First-principles data

Calculations on (Al, F) co-doped rutile TiO₂ with 1 Al replacing Ti and 1 F replacing O in 8 formula units ((110) film, biaxial strain ε = 0%, minimum-energy configuration among those sampled, Cm space group, ideal rutile coordinates with a ≤ b) with PBEsol on r2SCAN+rVV10 geometries (remark: not checked against measurements) yield an avg. Al Born effective charge (BEC, aa component) of 3.59 e, a bb component of the Born effective charge tensor averaged over Al sites of 3.59 e, a mean Al Born charge Z* parallel to the c axis of 3.85 e, an avg. Ti Born effective charge (BEC, aa component) of 5.77 e, a bb component of the Born effective charge tensor averaged over Ti sites of 5.77 e and a mean Ti Born charge Z* parallel to the c axis of 6.90 e.

Calculations on rutile TiO₂ with 2 Ti replaced by Al and 1 oxygen vacancy in a supercell of 16 formula units (lowest arrangement found, (110) film at 0% biaxial strain, space group Fmm2, the ideal rutile cell's axes a ≤ b) with PBEsol on r2SCAN+rVV10 geometries (remark: not checked against measurements; for one orientation of the dopants) yield an avg. Al Born effective charge (BEC, aa component) of 3.92 e, a bb component of the Born effective charge tensor averaged over Al sites of 3.92 e, a mean Al Born charge Z* parallel to the c axis of 3.47 e, an avg. Ti Born effective charge (BEC, aa component) of 5.50 e, a bb component of the Born effective charge tensor averaged over Ti sites of 5.50 e and a mean Ti Born charge Z* parallel to the c axis of 7.13 e.